When ordered SnCdSe$_{0.5}$Te$_{1.5}$ (space group R3m) is calculated with rVV10, the D(E) averaged from about 0.2 eV below to about 0.2 eV above E$_F$ is 0.231 states/eV per atom.
We ran DFT-r2SCAN on Cs$_2$InScS$_4$ (space group P$\bar{3}$m1) (keeping the Rb$_2$InScS$_4$ lattice) and found that its lowest zone-center optical phonon frequency (negative if imaginary) is 54.53 1/cm, its mean electronic dielectric constant ε$_∞$ is 5.448, its zero-frequency electronic refractive index (directional average) is 2.334 and its optical anisotropy Δn (n$_e$ − n$_o$) is -0.168.
We ran DFT-PBEsol on NaBTiO$_4$ (space group I$\bar{4}$) and found that its bulk modulus B$_0$ is 61 GPa.
We ran DFT (LDA) on Nb3WS8 (space group C2/m) and found that its ΔH$_f$ is -1.27 eV per atom.
When W$_7$Ru (space group C2/m) is calculated with HISS, the atomic volume is 15.4 Å³ per atom.
When ordered Ga$_{0.2}$Al$_{0.8}$P (space group R3m) is calculated with DFT-PBEsol, the low-frequency dielectric constant is 10.9.
We ran DFT-HSE06 on Zn$_6$PbS$_6$Se (space group R3m) and found that its ΔH$_f$ is -0.84 eV per atom.
When PbGeP$_2$ (space group I$\bar{4}$2d) is calculated with PET-OMAD-S (machine-learned potential), the atomic volume is 23.5 Å³ per atom.
When PtZn$_3$ (space group Pmm2) is calculated with DFT (LDA), the atomic volume is 13.6 Å³ per atom.
When Tl$_2$CdPbBr$_6$ (space group R3) is calculated with DFT-r2SCAN, the lowest zone-center optical phonon frequency (negative if imaginary) is 29.52 1/cm, the mean electronic dielectric constant ε$_∞$ is 4.340, the zero-frequency electronic refractive index (directional average) is 2.083 and the optical anisotropy Δn (n$_e$ − n$_o$) is -0.050.
We ran DFT (LDA) on CaMgHfZrN$_4$ (space group P2/m) and found that its atomic volume is 11.9 Å³ per atom.
We ran DFT-PBEsol on Ca$_3$Mg$_2$Cu$_2$As$_4$ (space group P$\bar{3}$m1) (remark: doubtful: the gap is so narrow that the bands may be inverted) and found that its hole effective mass (harmonic mean over directions) is 0.121 m_0.